Within r2SCAN, monoclinic Cs2NaAs3O9 (P21/c) is found to have a theoretical band gap of 4.05 eV.

Within HSE06+D3, SnSbSe2F (P21/m) is found to have a theoretical band gap of 1.35 eV.

Within r²SCAN+U, monoclinic Co3Mn7O11 (P21) is found to have a theoretical band gap of 0.80 eV.

Within HSE06, orthorhombic NaSi2N3 (Cmc21) is found to have a theoretical band gap of 5.81 eV.

CaCo2O4 (P21/m) was studied in HSE06, where its theoretical band gap equals 4.09 eV.

rhombohedral Mo16S31 (R3m) was studied in HSE06, where its theoretical band gap equals 1.05 eV.

Within HSE06, rhombohedral ordered Sn0.5Ge0.5Se (R3m) is found to have a theoretical band gap of 0.77 eV.

Within HSE06, Ga7AlSb4As4 (Pm) is found to have a theoretical band gap of 0.62 eV.

rhombohedral CaInF3 (R3m) was studied in HSE06, where its theoretical band gap equals 3.95 eV.

BaY4Si3O13 (P63) was studied in HSE06, where its theoretical band gap equals 6.24 eV.

monoclinic RbKBa2Ti2Nb2O12 (Pm) was studied in r2SCAN, where its theoretical band gap equals 2.80 eV.

orthorhombic ZnBe2Te3 (Imm2) was studied in G0W0 with spin-orbit coupling, where its theoretical band gap equals 2.86 eV.